According to HSE06 + one-dimensional multiphonon theory, a manganese atom occupying a titanium lattice site in antiferrodistortive SrTiO$_3$ (total magnetization (μB): 4 for q = -1, 5 for q = -2) (remark: depends on the cell's size; may include a distortion of the host itself; such values missed their lab check badly, and real capture can be far faster) has a direct NMP electron capture cross section, 300 K, charge state -1 of 1.2e-17 cm², a direct NMP electron capture cross section, 150 K, charge state -1 of 5.1e-18 cm², a direct NMP electron capture cross section, 450 K, charge state -1 of 1.9e-17 cm², an electron capture coefficient C$_n$ at 300 K by direct multiphonon capture, initial charge state -1 of 1.4e-10 cm³/s and a thermal activation energy of σ$_n$ near 300 K, electron capture at q = -1 of 0.03 eV.

According to r2SCAN + one-dimensional multiphonon theory with HSE06 coupling, the sulfur–hydrogen complex (S$_{\mathrm{N}}$–H$_{\mathrm{i}}$) in alpha-GaN (M$_{tot}$ = 1 μ_B at q = +1, M$_{tot}$ = 0 μ_B at q = 0, metastable state at q = +1) (remark: one charge is never the lowest (negative U); the pair isn't bound at some charges; other routes probably dominate; such values missed their lab check badly, and real capture can be far faster) has a direct NMP electron capture cross section, 300 K, charge state +1 of 2.7e-14 cm².

At the r2SCAN + one-dimensional multiphonon theory with HSE06 coupling level, the fluorine–vacancy complex (F$_{\mathrm{O}}$–V$_{\mathrm{Zn}}$) in wurtzite ZnO (total magnetization (μB): 1 for q = 0, 0 for q = -1) (remark: near or past the s-wave limit, so it only shows fast capture; such values missed their lab check badly, and real capture can be far faster) shows a hole-capture cross section of the -1 charge state at 300 K, direct multiphonon process of 2.1e-13 cm².

At the DD-r2SCAN + one-dimensional multiphonon theory with HSE06 coupling level, the tin–nickel complex (Sn$_{\mathrm{Si}}$–Ni$_{\mathrm{i}}$) in c-Si (total magnetization (μB): 1 for q = +1, 0 for q = 0) (remark: the pair isn't bound at some charges; from an extrapolated curve; such values missed their lab check badly, and real capture can be far faster) shows a hole-capture cross section of the 0 charge state at 300 K, direct multiphonon process of 1.6e-14 cm².

According to HISS + one-dimensional multiphonon theory with HSE06 coupling, C on Si's site next to C on Si's site in β-Si3N4 (P63/m) (net spin 0 μB at charge 0 and 1 μB at charge -1, in a metastable form at charge 0) (remark: one charge is never the lowest (negative U); the pair isn't bound at some charges; other routes probably dominate; such values missed their lab check badly, and real capture can be far faster) has a direct NMP electron capture cross section, 300 K, charge state 0 of 2.3e-23 cm² and a hole-capture cross section of the -1 charge state at 300 K, direct multiphonon process of 5.3e-21 cm².

At the r2SCAN + one-dimensional multiphonon theory with HSE06 coupling level, a cobalt atom occupying a titanium lattice site in anatase TiO$_2$ (No. 141) (M$_{tot}$ = 3 μ_B at q = +2, M$_{tot}$ = 2 μ_B at q = +1, metastable state at q = +2) (remark: the same atoms are lower as another defect; the host also self-traps holes; from an extrapolated curve; such values missed their lab check badly, and real capture can be far faster) shows a hole-capture cross section of the +1 charge state at 300 K, direct multiphonon process of 1.2e-17 cm².

According to r2SCAN + one-dimensional multiphonon theory with HSE06 coupling, a zirconium self-interstitial in monoclinic ZrO$_2$ (total magnetization (μB): 0 for q = +2, 1 for q = +1) (remark: a lower electronic state was found; from an extrapolated curve; near or past the s-wave limit, so it only shows fast capture; such values missed their lab check badly, and real capture can be far faster) has a direct NMP electron capture cross section, 300 K, charge state +2 of 5.5e-13 cm².

At the DD-r2SCAN + one-dimensional multiphonon theory with HSE06 coupling level, a nitrogen interstitial defect in ordered Hf$_{0.5}$Zr$_{0.5}$O$_2$ (No. 7) (total magnetization (μB): 1 for q = -2, 0 for q = -3) (remark: one charge is never the lowest (negative U); the same atoms are lower as another defect; such values missed their lab check badly, and real capture can be far faster) shows a direct NMP electron capture cross section, 300 K, charge state -2 of 7.5e-23 cm².

According to DD-r2SCAN + one-dimensional multiphonon theory with HSE06 coupling, a vacancy of O in cubic Sc2O3 (Ia-3) (net spin 0 μB at charge +2 and 1 μB at charge +1) (remark: other routes probably dominate; depends on where the coupling is taken; such values missed their lab check badly, and real capture can be far faster) has a direct NMP electron capture cross section, 300 K, charge state +2 of 9.1e-20 cm².

According to DD-r2SCAN + one-dimensional multiphonon theory with HSE06 coupling, C on Al's site in wurtzite AlN (P63mc) (net spin 1 μB at charge 0 and 0 μB at charge -1) (remark: from an extrapolated curve; other routes probably dominate; such values missed their lab check badly, and real capture can be far faster) has a hole-capture cross section of the -1 charge state at 300 K, direct multiphonon process of 1.1e-22 cm².

At the HSE06 + one-dimensional multiphonon theory level, a nickel atom occupying a germanium lattice site in rutile GeO$_2$ (total magnetization (μB): 0 for q = 0, 1 for q = -1) (remark: other routes probably dominate; such values missed their lab check badly, and real capture can be far faster) shows a hole-capture cross section of the -1 charge state at 300 K, direct multiphonon process of 1e-20 cm², a hole-capture cross section of the -1 charge state at 150 K, direct multiphonon process of 2e-20 cm², a hole-capture cross section of the -1 charge state at 450 K, direct multiphonon process of 6.8e-21 cm², a nonradiative hole capture coefficient at 300 K, direct multiphonon emission, for a centre initially in charge state -1 of 1.1e-13 cm³/s and an activation energy of the hole capture cross section near 300 K for charge state -1 of -0.03 eV.

At the r2SCAN + one-dimensional multiphonon theory with HSE06 coupling level, a chromium atom occupying a lanthanum lattice site in A-type La$_2$O$_3$ (total magnetization (μB): 3 for q = 0, 4 for q = -1) (remark: the carrier changes its orbital on the way; one vibration describes it poorly; the host also self-traps holes; from an extrapolated curve; other routes probably dominate; such values missed their lab check badly, and real capture can be far faster) shows a hole-capture cross section of the -1 charge state at 300 K, direct multiphonon process of 3.2e-17 cm².